DFT results

Compound; Space group; Functional; Total magnetic moment per atom [Bohr magnetons per atom]
CuBe4O4F; P-3m1, trigonal; r²SCAN+U; 0.0
TlBiTiSnO6; R3m, rhombohedral; DFT (r2SCAN); 0.0
Na2CuZrO4; C2/m; r²SCAN+U; 0.0
MgHgCd2S4; I-42m, tetragonal; DFT (r2SCAN); 0.0
PbS; Pnma; HSE06+D3; 0.0
OsPt7BeSi3; R3m, rhombohedral; DFT (r2SCAN); 0.0
Ti3O4; Pnma, orthorhombic; r²SCAN+U; 0.0
Ag2In2Te3Se; C2, monoclinic; DFT (r2SCAN); 0.0